Compound  Functional  Shortest bond from adsorbate Ir to surface Ir [Å]  Shortest bond from adsorbate C to surface Ir [Å]  Longest Ir-C bond length within the adsorbate [Å]  Longest C-O bond length within the adsorbate [Å]
Ir(CO)3 on the (211) surface of iridium  rev-vdW-DF2  2.76  2.04  2.05  1.18